crystal; space group; system; functional; remark; calculated VBM–CBM gap [eV]; measured
Ti3PdSi4; Pm, #6; -1% isotropic strain within the (001) plane; DFT (r2SCAN); -; 0.0; -
W3MoSe8; P-6m2, #187; -; rev-vdW-DF2; -; 0.9; -
KNaSn7; P3m1; on the lattice of KNaPb7; r2SCAN+SOC; -; 0.0; -
MnFe2Co; P2/m, #10; biaxially strained by +2% in the (001) plane, cell otherwise fixed; DFT (LDA); -; 0.0; -
NaBa4Bi3O; I4/mcm, #140; [001] axis strained uniaxially by +3%; HSE06@PBE; -; 0.9; -
Ge2Sb2Te5; Cm; +3% uniaxial strain along [001], other dimensions held; mBJ; doubtful: the gap is so narrow that the bands may be crossed or inverted; 0.0; unstrained Ge2Sb2Te5 (amorphous): optical gap = 0.7 eV (optical absorption)
TiGeO4; F-43m, #216; same cell size and shape as SiGeO4; PBEsol+U; -; 5.6; -
Li5SbO5; C2/m, #12; +3% strain along [001], no Poisson relaxation; DFT (PBEsol); -; 3.0; -
Sc2CoNiO6; P4mm, #99; -; DFT (PBEsol); -; 0.0; -
LiLaSb2; P4/nmm, #129; biaxially strained by -2.25% in the (001) plane, cell otherwise fixed; DFT (PBEsol); -; 0.0; -
HfC; P63mc, #186; -; DFT (r2SCAN); -; 0.0; -
Ru2IrAg; C2/m, #12; -; DFT (PBEsol); -; 0.0; -
ScAlN2; R-3m; -; DFT (r2SCAN); -; 1.2; -
B6N5As; R32, #155; -; rev-vdW-DF2; -; 1.6; -
ThCr2Si2-type SrPd2Sb2; -; -; DFT (LDA); -; 0.0; band gap = 0 eV (ThCr2Si2 type, a metal, no gap)
WS2; P-3m1, #164; -; DFT (PBEsol); -; 0.0; WS2 (2H, P63/mmc): band gap = 1.3 eV (bulk)
Zn2As2O7; C2/m, #12; +1% isotropic strain within the (010) plane; revPBE; -; 2.3; -
Ga6AlP2As5; R3m, #160; -; hybrid DFT (HSE06); -; 1.7; -
InGa2As3; P63mc, #186; same cell size and shape as InGa2Sb3; HSE06+D3(BJ); -; 0.0; -
InS; P63/mmc, #194; initialized in the P63/mmc phase; hybrid DFT (HSE06); -; 1.6; InS (orthorhombic, Pnnm): band gap = 1.9 eV
Zr2Si3C4Ge; P3m1; -; rev-vdW-DF2; -; 0.0; -
Pb2SnTiO6; P4/mmm, #123; P = 12 GPa; hybrid DFT (HSE06); -; 3.0; -
ScVSi2; Pmn21, #31; biaxially strained by +2% in the (001) plane, cell otherwise fixed; DFT (PBE); -; 0.0; -
ZrHfSi4; P2/c, #13; -; DFT (r2SCAN); -; 0.0; -